crystal  symmetry  method  result
HfZr3Ta2W2Si4  Pm  MACE-MPA-0 (machine-learned potential)  G_Hill 107.1 GPa; Hill-averaged Young's modulus 271.2 GPa; Γ-point frequency of the computational cell's topmost phonon branch 373.1 cm-1; excess enthalpy over a mechanical mixture of Pmn21 Hf2TaWSi2 and Pmn21 Zr2TaWSi2 0.106 meV/atom; Hill-averaged Poisson ratio 0.266; longitudinal sound velocity vl (polycrystalline) 5.688 km s⁻¹
Co2PdNi3  C2/m  EAM (force field)  G_Hill 62.46 GPa; Hill-averaged Young's modulus 167.0 GPa; Hill-averaged Poisson ratio 0.337; longitudinal sound velocity vl (polycrystalline) 5.193 km s⁻¹; speed of sound (shear waves, polycrystal) 2.575 km s⁻¹; θD from elastic constants 378.3 K